Computed values

We ran binary-encounter-Bethe (BEB) theory on G0W0 levels//ωB97X-D3(BJ) on gaseous TiF4(AsH3) (name: (arsine)tetrafluorotitanium) (remark: not checked against measurements) and found that its kiz (Maxwellian, Te = 2 eV) is 9.8e-17 m³/s, its kiz (Maxwellian, Te = 3 eV) is 1.2e-15 m³/s, its kiz (Maxwellian, Te = 5 eV) is 1e-14 m³/s and its kiz (Maxwellian, Te = 10 eV) is 6.7e-14 m³/s.

When the reaction Hf(N(CH3)2)3N* + H* → Hf(N(CH3)2)2N* + HN(CH3)2* on Hf/N-terminated HfN(100) is calculated with harmonic transition-state theory on RPBE//rev-vdW-DF2 (remark: a much lower path may exist), the log10(kf/s⁻¹) at 200 °C, per site at unit coverages is -11.8, the log10(kf/s⁻¹) at 300 °C, per site at unit coverages is -7.5, the log10(kf/s⁻¹) at 400 °C, per site at unit coverages is -4.5 and the 300 °C reverse rate constant per site at unit coverages, log10(k/s⁻¹) is 3.7.

We ran PBEsol on HSE06 geometries on a C-for-As substitution paired with Ga on the As site (C_{As}–Ga_{As}) in gallium(III) arsenide (charge 0, spin 1/2, about Cs symmetry, nucleus: Ga with 3 Ga at 2.38 to 2.52 Å, part of the defect and with the most spin) (remark: probably depends on the cell's size) and found that its Voronoi spin population of the atom is 0.185 electrons.

When the etch step (*Si)SiI3 + I(g) → *Si• + SiI4(g) (I• breaking the last Si-Si back bond; once the site has reacted with 2 HI) on Si(111) terminated with one H per outermost Si atom (1.15 nm² cell) is calculated with rev-vdW-DF2//r2SCAN+rVV10 (remark: r2SCAN+rVV10 missed its lab check on barriers; its electronic state is in doubt; other bonds change too; semilocal DFT tends to lower or remove radicals' barriers; the path was followed in a higher electronic state; without the halogen atom's spin-orbit coupling), the energy of the TS referenced to the separated reactants is 0.32 eV.

When gaseous LaCl3(C2H4) (name: trichloro(ethylene)lanthanum) is calculated with binary-encounter-Bethe (BEB) theory on G0W0 levels//ωB97X-D3(BJ) (remark: not checked against measurements), the kiz (Maxwellian, Te = 2 eV) is 5.1e-16 m³/s, the kiz (Maxwellian, Te = 3 eV) is 4.6e-15 m³/s, the kiz (Maxwellian, Te = 5 eV) is 3.1e-14 m³/s and the kiz (Maxwellian, Te = 10 eV) is 1.6e-13 m³/s.

We ran r2SCAN+rVV10 on polar orthorhombic (Pca21) Hf0.5Zr0.5O2 with N on 3.12% of the anion sites and compensating vacancies on 1.56% of the O sites ((111) film at 0% biaxial strain, one quasi-random Hf16Zr16O61N2 cell, single domain, axis 1 the long one and 3 along the polarization as counted from fluorite) (remark: not checked against measurements) and found that its e33 piezoelectric coefficient is -1.17 C/m2, its e31 piezoelectric coefficient is -1.37 C/m2, its e32 piezoelectric coefficient is -1.46 C/m2, its e15 piezoelectric coefficient is -0.19 C/m2 and its e24 piezoelectric coefficient is 0.65 C/m2.

When S-doped wurtzite Zn0.67Mg0.33O (8.33% anion substitution) (stress-free, one quasi-random Zn32Mg16O44S4 cell) is calculated with GGA-PBEsol (remark: the same calculation in r2SCAN+rVV10 missed its lab check), the ion-clamped dielectric constant perpendicular to c is 4.29 and the optical dielectric constant along the c-axis is 4.43.

When a C-for-B substitution paired with a C-for-N substitution (C_{B}–C_{N}) in h-boron nitride (at the measured lattice, charge +1, spin 1/2, about C2v symmetry, nucleus: N with 3 B at 1.43 to 1.46 Å, 4.28 Å from the atom with the most spin) is calculated with HSE, the site-projected net spin of p character (PAW sphere) is 0.019 electrons.

We ran r²SCAN on a Zn atom (bonded to 5 O at 1.99 to 2.25 Å) in amorphous In-Ga-Zn oxide (In:Ga:Zn = 1:1:4) (defect-free, quenched sample 6) (remark: such values missed their lab check; a learned potential made the glass) and found that its QCC C_Q for Zn-67 is -11.4 MHz and its asymmetry parameter of the nuclear quadrupole interaction is 0.54.

We ran HSE06-D3(BJ)//r2SCAN+rVV10 on the reaction N2H4(g) → NH2* + NH2* (dissociative adsorption; NH2 goes to the Al adatom and NH2 to the N rest atom) at an adatom and the nearest rest atom (bare Al and bare N) on AlN(000-1)-(2×2)-Al_ad, clean surface (1.00 nm² cell) (remark: r2SCAN+rVV10 missed its lab check on barriers) and found that its Ea (relative to the adsorbed state) is 1.56 eV, its apparent barrier referenced to separated reactants is -0.68 eV and its reverse barrier is 2.60 eV.

We ran DLPNO-CCSD(T)/CBS//B3LYP-D4 plus ωB97M-V/SMD solvation on the splitting of the silicon model compound SiH2F-SiH3 at the Si-Si bond by the OH⁻ anion in water (3 further explicit waters, etchant at 1 mol/L, an alternative to the lowest path found, associative path) (remark: this method missed its lab check; rough, as a constrained structure stands in for a saddle) and found that its Gibbs free energy of activation ΔG‡ at 25 °C for the greatest climb from the reactants or any previously reached minimum is 34.2 kJ mol⁻¹.

When the etch reaction ZnF2(s) + en(g) → ZnF2(en)(g) (en = ethylenediamine) of ZnF2(s) in P42/mnm is calculated with ωB97M-V//r2SCAN+rVV10 (remark: only r2SCAN+rVV10 has a lab check's verdict), the overall reaction energy per removed atom is 1.09 eV.

When the first intermediate in the aqueous cleavage of the Si-N bond of SiCl(OH)2-NHSiH3 (a cluster model of nitride with leftover Cl) by F⁻ (3 further explicit waters, etchant at 1 mol/L, associative path; at this point: adduct) is calculated with ωB97M-V/SMD//B3LYP-D4, the Si–N(leaving group) Wiberg bond index is 0.79, the IAO partial charge of the central Si is 1.79 e, the q_IAO(leaving N) is -1.19 e and the Si-F WBO (newly formed bond) is 0.48.

When the aqueous conversion of [Ti(C6H4O2)(OH)(H2O)4]⁺ (pentagonal bipyramidal, singlet, ligand bound by 2 phenolic O) to [Ti(C6H4O2)(OH)(H2O)3]⁺ (octahedral, singlet, ligand bound by 2 phenolic O) (balanced by liquid water; ligand, in any protonation state: catecholate) is calculated with ωB97M-V/SMD//B3LYP-D4 with no outer waters (remark: not checked against measurements), the change in standard Gibbs free energy at 25 °C is -10.4 kJ mol⁻¹.

We ran ωB97M-V//ωB97X-D3(BJ) on the reactant-side complex (gas-phase protolysis, Ga(CH3)2(NH2) + NH3 → Ga(CH3)(NH2)2 + CH4) (singlet) (remark: not checked against measurements) and found that its enthalpy relative to the separated reactants at 298 K is -59.0 kJ mol⁻¹.

When a Cd-for-Al substitution (Cd_{Al}) in titanium trialuminide in I4/mmm, #139 (the lowest of the inequivalent sites, rich limits set by the pure elements or spontaneous vacancies, ignoring other compounds) is calculated with RPBE on r2SCAN geometries (remark: not checked against measurements), the solution energy of Cd under Ti-rich conditions, relative to bulk Cd is 0.64 eV and the solution energy of Cd under Al-rich conditions, relative to bulk Cd is 1.16 eV.

When Si–N bond cleavage by F⁻ in the silicon nitride cluster model Si(NH2)3-NH2 in aqueous solution (no further explicit waters, etchant at 1 mol/L, associative path) is calculated with DLPNO-CCSD(T)/CBS//B3LYP-D4 plus ωB97M-V/SMD solvation (remark: this method missed its lab check; the change with temperature is unreliable; with so few waters the barrier may be far off; ωB97M-V's Si-N barriers are far below those from measured etch rates), the decadic logarithm of the Eyring–Polanyi rate per bond in s⁻¹ at 80 °C with etchant at 1 mol dm⁻³ is -1.9.

When P on Si's site next to vanadium (V, which isn't a vacancy) on Si's site in 4H-SiC in P63mc (4H polytype, charge 0, spin 1, on the quasi-cubic site of Si and the quasi-cubic site of Si, about C1 symmetry, nucleus: Si with 4 C at 1.84 to 1.90 Å, 3.09 Å from the atom with the most spin, mean of 2 alike) is calculated with PBEsol on HSE06 geometries (remark: the isotropic part lacks core polarization), the isotropic hyperfine constant a(²⁹Si) is -22.9 MHz and the A_dip(²⁹Si) (A∥ = A_iso + 2A_dip) is -0.89 MHz.

We ran r²SCAN on an ordered monolayer of NbOI2-type TaOClBr with alternating Cl and Br bridges whose metals pair up across Cl (relaxed from a polar start) (remark: not checked against measurements; it has no polar well; another form is lower than the polar one) and found that its cell length along the metal-oxygen chain axis is 3.841 angstrom, its unit-cell length along the halogen-bridged direction is 6.847 angstrom, its thickness between the outermost atomic planes is 3.93 angstrom and its metal dimerization Δ = d_long − d_short of the M–M distances across the halogen bridges is 1.044 angstrom.

When a Ru-for-Ga substitution (Ru_{Ga}) in gallium(III) phosphide (in its lowest form at each charge) is calculated with r²SCAN (remark: the spin is unsure; not checked against measurements), the minimum principal component of the elastic dipole tensor, charge state -1, Fermi level at the valence band maximum (positive for expansion) is -6.1 eV, the intermediate principal value of the force dipole tensor (elastic dipole, positive for dilation of the crystal) in the -1 charge state, EF at the valence band top is 0.2 eV and the highest elastic dipole principal value for the defect with charge -1, Fermi level at the top of the valence band (expansion positive) is 0.2 eV.

When the reaction Rh(CH2CHCHCH2)(Cp)* → Rh(cyclo[CCHCHCHCH])(CH2CHCHCH2)* + H* on Rh(111) precovered with 12.7 H per nm² (1.57 nm² cell) is calculated with harmonic transition-state theory on RPBE//rev-vdW-DF2 (remark: an adsorbate's ring lies on the surface, and has nearly left its metal; an adsorbed state may be short-lived; the barrier may be too high, as the path starts above the reactants' lowest state; may be too fast, as any rise to the separated fragments isn't counted; the reactant is unbound in this method, so this means little), the log10 k_fwd (s⁻¹) at 200 °C is 5.5, the log10 k_fwd (s⁻¹) at 300 °C is 7.1 and the log10 k_fwd (s⁻¹) at 400 °C is 8.3.

We ran ωB97M-V//ωB97X-D3(BJ) on the gas-phase dissociative electron attachment e⁻ + P(OH)(OiPr)2 → P(OH)(OiPr)⁻ (as loosely held pieces) + OiPr (remark: not checked against measurements; a ground state's spin is unsure) and found that its thermodynamic threshold energy at 0 K is 3.57 eV.

When the reaction AsH3(g) + Cl* → AsH2* + HCl(g) (exchange with a surface group; the molecule's H atom bonds to the surface group's Cl atom, and the rest of the molecule stays on the surface) at a surface Al atom on otherwise clean AlAs(110) (a neighbouring As bears H, 1.36 nm² cell) is calculated with rev-vdW-DF2//r2SCAN+rVV10 (remark: not checked against measurements), the binding energy of the reactant to the surface (negative if bound) is -0.88 eV, the reaction energy with reactants and products at infinite separation is 1.26 eV, the reaction energy from isolated reactants to adsorbed products (before desorption) is 0.78 eV and the E_des of the gas-phase product is 0.48 eV.

We ran HSE on a Ga-for-Al substitution paired with a Ga-for-Al substitution (Ga_{Al}–Ga_{Al}) in corundum (aluminium oxide) (charge +1, spin 1/2, about C1 symmetry, nucleus: O with 3 Al at 1.85 to 2.01 Å and 1 Ga at 1.89 Å, 2.89 Å from the atom with the most spin) and found that its smallest-magnitude principal value of the ¹⁷O hyperfine tensor is 3.70 MHz, its ¹⁷O A-tensor eigenvalue of intermediate magnitude is 3.78 MHz, its largest-magnitude principal value of the ¹⁷O hyperfine tensor is -8.87 MHz and its core-polarisation term of the isotropic ¹⁷O HFCC is 3.29 MHz.